Simulation summary

Task: estimate the PBE0-D3(BJ) on r2SCAN+rVV10 geometries result for the reaction Si-H + H2 → Si-H + H2 of one molecule with one Si-H bond in hydrogenated amorphous silicon carbonitride (a-SiCN:H, 39 at.% H, Si₃₆N₂₂C₂₈H₅₄ cell) (reaction at Si having 1 Si–H, 1 Si–N and 2 Si–C bonds, cleaving a representative 1.49 Å bond to H that is coordinated to 1 Si) (remark: not checked against measurements; the glass is a bond-switching model).
Answer: ΔE(free molecule + empty glass → pre-reaction complex) -0.04 eV